first intermediate in the aqueous cleavage of the B-O bond of B(OH)F-OSi(OH)3 (a cluster model of borosilicate glass) by HF with H3PO4, 3 further explicit waters, etchant at 1 mol/L, its parts already together, associative path; at this point: adduct
functional: B3LYP-D4/C-PCM
internuclear distance of the scissile B–O bond to the leaving group: 1.423 Å